First-principles data

CCSD(T)//ωB97X-D3(BJ) gives the dissociative attachment of a free electron to AsHF (gas phase, products AsF⁻ and H) (remark: not checked against measurements) a thermodynamic threshold energy at 0 K of 1.78 eV.

rev-vdW-DF2//r2SCAN+rVV10 gives the etch step *AlCl + *Cl → AlCl2(g) (the Al is an adatom, and takes Cl from the terrace) on NiAl(110), terrace coverage 1.1 Cl/nm² (A = 0.92 nm² per surface cell) (remark: not checked against measurements; the open-shell product is less sure) a reaction energy including product desorption of 2.50 eV and a reaction energy of the product desorption step of 2.93 eV.

rev-vdW-DF2 gives the iodine adatom layer on (010)-oriented ScSi with Sc/Si surface termination (axes chosen so that c < a < b) (lateral cell area: 1.16 nm²) (remark: the program warned about an electronic state) a work function for an areal density of 6.0 adsorbates per nm² of 5.29 eV, a Δq_Bader per adsorbate (mean, negative for electron gain) at 6.0 nm⁻² of -0.56 e, a work function for an areal density of 6.9 adsorbates per nm² of 5.34 eV and a Δq_Bader per adsorbate (mean, negative for electron gain) at 6.9 nm⁻² of -0.54 e.

RPBE predicts that a silicon dangling bond backed by two Si and one Ge near the interface of HfO₂/SiO₂ on Si₀.₇₅Ge₀.₂₅(001) biaxially strained to Si (0.4 Å into the Si0.75Ge0.25 from interface 1, the upper (001) face of Si0.75Ge0.25 against SiO2, total charge 0, reaction: among the atoms of Si• + HF, a step that breaks Ge-Si, Hf-F and O-H and forms Si-F and Si-H) (remark: one path at one site in one model; a more direct path may be much lower; not checked against measurements) has an E_TS − E(DB⁰) − E(HF, gas) of 1.18 eV.

PBEsol on rescaled r2SCAN geometries gives a substrate-free layer, 0.69 nm thick, parallel to the (100) plane of tantalum arsenide (I4₁md) (4-atomic-layer-thick film) (remark: this method missed its lab check on elements' work functions) a WF of 4.80 eV.

r2SCAN+rVV10 gives the reaction Si-O + HF → Si-F + H-O of one molecule with one Si-O bond in borophosphosilicate glass with a 3:2:14 molar ratio of boron to phosphorus to silicon (model composition Si₂₈B₆P₄O₇₅) (activated complex for one scissile bond (1.63 Å, chosen for a low TS), attacked Si center bound to 4 O, leaving-group O to 2 Si at 126° to the scissile bond) (remark: the glass is a bond-switching model; the highest of 2 saddles) a magnitude of the imaginary frequency with all other glass atoms fixed of 511 cm-1, a Si–O distance (attacked atom to leaving atom) of 1.77 angstrom, an internuclear distance r between the attacked silicon and the fluorine of the attacking molecule of 2.01 angstrom, a distance between the F of the molecule and the transferred H of 1.23 angstrom and a r(leaving O···transferred H) of 1.14 angstrom.

DD-PBE0 gives V_O in amorphous In-Ga-Zn-O (In:Ga:Zn = 2:3:1 at. ratio) (E_F = E_C, 32 sampled sites capable of trapping electrons) (remark: a learned potential made the glass; not checked against measurements) a proportion of sites with a stable charge of 0 of 84 % and a proportion of sites with a stable charge of +2 of 16 %.

r2SCAN predicts that a defect pair of C substituting for O and Sc substituting for Hf in monoclinic hafnium oxide (charge +2, at a 3-fold site of O, C1 symmetry, local vibrational mode: the highest of 2, mainly a stretch of O-C) has a fraction of the mode's kinetic energy localized on the defect's C atom of 0.62, a modal KE fraction (O neighbour, 1.37 Å from defect C) of 0.34 and a modal KE fraction (O neighbour, 1.44 Å from defect C) of 0.03.

PBE0-D3(BJ) predicts that the gas-phase reaction Cu(dmp)2 → Cu(dmp) + dmp (dmp: 3-dimethylaminopropyl) has a Cu-C bond length to the leaving ligand in the reactant of 1.993 angstrom, a Cu-N bond length to the leaving ligand in the reactant of 2.198 angstrom, a total WMBO to the leaving ligand of 0.68, a Bader charge of the leaving ligand in the reactant of -0.39 e and an unrelaxed electronic dissociation energy of 284 kJ/mol.

PBEsol on r2SCAN+rVV10 geometries gives a freestanding (111)-oriented nonpolar Pbcn ZrO₂ thin film with a thickness of 5 cation layers (Miller indices refer to a 5.0 × 5.6 × 5.2 Å cell, 2 O per 48 Å² cell on each surface replaced by 2 F each) (remark: not checked against measurements; the Pbcn crystal isn't quite a minimum) a surface energy (mean of both faces, relative to the crystal and free HF and H2O at 0 K) of -0.26 J/m2, an E − E_ref (ref.: bulk monoclinic P21/c with isolated HF and H₂O at 0 K) of 81.0 meV per cation, a surface reaction energy for HF on the bare film, per O swapped for 2 F with H₂O eliminated (negative if downhill) of -2.259 eV and an absolute value of the vacuum-level discontinuity across the film of 0.00 eV.

r2SCAN on r2SCAN+rVV10 geometries predicts that the reaction Si-O + HF → Si-F + H-O of one molecule with one Si-O bond in organosilicate glass (SiCOH) with one methyl group to each Si (modelled as Si22C22O33H66) (at one 1.63 Å bond picked as typical, with the attacked Si bonded to 3 O and 1 C, and the leaving O to 2 Si at an angle of 148° to the bond) (remark: not checked against measurements; the glass is a bond-switching model) has an initial-state energy (molecule next to the bond) referenced to the free gas and the bare glass of -0.29 eV.

RPBE on r2SCAN geometries gives an added Ag atom in a-Ti₃₇Al₂₇C₃₆ (seeded in the largest open-volume sites and relaxed, site-averaged) (remark: the same calculation in r2SCAN missed its lab check; a learned potential made the glass; the glass settled further at some sites; single hops understate the barrier to diffusion) a minimum migration energy for one hop of 0.77 eV and an insertion energy at the transition state of the easiest hop, with respect to bulk Ag of 1.58 eV.

LAK gives SrAu2Ga2 (P4/nmm) (r2SCAN structure) an areal ballistic conductance for transport normal to the (001) plane of 0.295 ×10¹⁵ S/m², an areal ballistic conductance for transport normal to the (100) plane of 0.636 ×10¹⁵ S/m², an areal ballistic conductance for transport normal to the (110) plane of 0.597 ×10¹⁵ S/m², an areal ballistic conductance for transport normal to the (101) plane of 0.608 ×10¹⁵ S/m² and an areal ballistic conductance for transport normal to the (111) plane of 0.584 ×10¹⁵ S/m².

ωB97M-V//ωB97X-D3(BJ) predicts that gaseous AuCl3⁺ (rearranged, cation of: gold trichloride) has a ground-state spin multiplicity (2S + 1) of 2.

rev-vdW-DF2 on r2SCAN+rVV10 geometries gives one Kr atom in phosphosilicate glass with one P to eight Si (modelled as Si32P4O74) (at one cell's lowest site, centred 3.02 Å from the nearest atom of the undisturbed glass, closest contact Kr to O 3.21 Å) (remark: not checked against measurements; the glass is a bond-switching model) an insertion energy (from the gas phase, negative when bound) of -0.19 eV.

HSE06 predicts that a vanadium interstitial in diamond cubic silicon (charge +2, spin 3/2, about Td symmetry, nucleus: Si with 4 Si at 2.34 to 2.35 Å, 4.82 Å from the atom with the most spin, mean of 4 alike) (remark: the isotropic part lacks core polarization) has an eigenvalue of A(²⁹Si) closest to zero of -6.39 MHz, a ²⁹Si A-tensor principal component of second-largest magnitude of -6.39 MHz and a largest-magnitude principal value of the ²⁹Si hyperfine tensor of -9.01 MHz.

B2GP-PLYP-D3(BJ)//ωB97X-D3(BJ) gives the gas-phase dissociative electron attachment e⁻ + Se(tBu)Cl → SeCl⁻ + tBu (remark: not checked against measurements) a thermodynamic threshold energy at 0 K of 0.15 eV.

r2SCAN with semicore states gives an In atom (bonded to 5 O at 2.08 to 2.28 Å) in amorphous In-Ga-Zn oxide (In:Ga:Zn = 2:1:1) (defect-free, quenched sample 1) (remark: such values missed their lab check, which had only other elements; a learned potential made the glass; the sign means little, as η is near 1) a ¹¹⁵In quadrupolar coupling constant C_Q of 157 MHz.

CCSD(T)//ωB97X-D3(BJ) gives the gas-phase reaction SiCl(CH3)3 + cyclo[NHSiH2NHSiH2] → Si(CH3)3(cyclo[NSiH2NHSiH2]) + HCl (second reactant: a molecular model of a silazane ring of two Si; surface modeled: silicon nitride) (remark: not checked against measurements; a structure keeps a stray imaginary mode) an activation enthalpy at 298 K relative to the separated reactants on the singlet surface of 109.9 kJ/mol.

r2SCAN predicts that an O atom (bonded to 2 In and 2 Zn; 3.13 Å from the defect) at interstitial H (charge -1; as a hydroxyl; nearest metals Zn at 2.4 Å, In at 2.6 Å, In at 2.7 Å, In at 2.7 Å and In at 2.8 Å) in amorphous In-Ga-Zn oxide (In:Ga:Zn = 5:1:3) (remark: such values missed their lab check; a learned potential made the glass; it may ionize in a larger cell; metals trap two of the electrons, and in HSE06 such forms are almost never as stable as charge +1) has a ¹⁷O quadrupole coupling constant (C_Q) of -2.59 MHz and an asymmetry η_Q of the quadrupole coupling tensor of 0.27.

r2SCAN+rVV10 predicts that Mg,O-codoped wurtzite Al₀.₇₅Sc₀.₂₅N with 2.08% of the cation sites occupied by Mg and 2.08% of the anion sites by O (zero stress, single Al₃₅Sc₁₂MgN₄₇O SQS, homogeneous polarization switching via the nonpolar h-BN-like phase) has a volume per cation site (TS) of 21.46 Å^3, a c/a ratio at the saddle point of 1.298 and a computed VBM–CBM gap (at the transition state) of 2.28 eV.

HSE06 on r2SCAN+rVV10 geometries gives RP-phase Sr₄Ti₃O₁₀ (vanishing stress tensor) (remark: not checked against measurements) an energy relative to 3 perovskite SrTiO3 + 1 rock-salt SrO of -260.2 meV per formula unit.

r2SCAN + T-matrix and Boltzmann transport predicts that Mo substituting for Ga in ZB gallium arsenide (N_defect = 1e20 cm^-3, charge state -1, free-carrier scattering omitted) (remark: this method missed its lab check on dopants that give free carriers; the defect's scattering is probably a little low; the change in the bonds probably reaches beyond the atoms calculated) has an average phonon-defect relaxation rate 1/τ at 0.5 THz, force-constant change only of 0.010 ns⁻¹, an average phonon-defect relaxation rate 1/τ at 1 THz, force-constant change only of 0.15 ns⁻¹, an average phonon-defect relaxation rate 1/τ at 1.5 THz, force-constant change only of 1.0 ns⁻¹, an average phonon-defect relaxation rate 1/τ at 2 THz, force-constant change only of 10 ns⁻¹, an average phonon-defect relaxation rate 1/τ at 3 THz, force-constant change only of 14 ns⁻¹ and an average phonon-defect relaxation rate 1/τ at 4 THz, force-constant change only of 3.8 ns⁻¹.

RPBE//rev-vdW-DF2 gives CH3C(C)CH2 adsorbed on Al-terminated RuAl(100) (remark: the same calculation in rev-vdW-DF2 missed its lab check) a ΔE_f [CH₄(g)/H₂(g) reference] of 5.11 eV.